- amorphous In-Ga oxide (In:Ga = 1:5), O atom (bonded to 3 Ga; 3.61 Å from the defect) at interstitial H (charge -1; as a hydroxyl; nearest metals Ga at 2.3 Å, Ga at 2.6 Å, In at 2.7 Å, Ga at 2.8 Å and Ga at 3.1 Å): r²SCAN (remark: not checked against measurements; a learned potential made the glass; metals trap two of the electrons, and in HSE06 such forms are almost never as stable as charge +1; without the cell's charged background, about 0.2 eV higher per unit of positive charge; with the core hole its sign may differ) initial-state ΔBE(O 1s) vs. the O mean in the defect-free film 0.24 eV, O 1s BE shift (initial state only, same atom, defective minus pristine) -0.20 eV
- indium gallium oxide (amorphous, 2 In per 1 Ga), O atom (bonded to 1 In and 2 Ga; 2.76 Å from the defect) at an O vacancy (charge +2; the missing O was bonded to 1 In and 2 Ga; nearest metals Ga at 2.1 Å, Ga at 2.2 Å, In at 2.3 Å, Ga at 3.2 Å and In at 3.5 Å): r²SCAN (remark: not checked against measurements; a learned potential made the glass; without the cell's charged background, about 0.2 eV higher per unit of positive charge; with the core hole its sign may differ) initial-state ΔBE(O 1s) vs. the O mean in the defect-free film -0.10 eV, O 1s BE shift (initial state only, same atom, defective minus pristine) 0.41 eV